Computed values

Fd-3m Si(110) on I-42d CuInS2(110) by r²SCAN+rVV10 => work of separation W<sub>sep</sub> 2.12 J m⁻², closest atomic contact across the interface 2.23 Å, interface dipole Δ 0.226 eV
Mg(0001)/CoSi<sub>2</sub>(111) by r²SCAN+rVV10 => work of separation W<sub>sep</sub> 2.00 J m⁻², closest atomic contact across the interface 2.59 Å, ΔΦ (Mg relative to CoSi<sub>2</sub>) -1.37 eV